Computed values

| formula | theory | remark | rate constant k(400 °C) per path for descent of the step by the exchange mechanism [s⁻¹] |
|---|---|---|---|
| a single Mg adatom at an A step (with a square microfacet) of Ag(111) | transition-state theory on RPBE with r2SCAN+rVV10's prefactor | the same calculation in r2SCAN+rVV10 missed its lab check on barriers; the prefactor is assumed, and may be tenfold off; only a scale, as the barrier is under 3 kT | 1.6e+11 |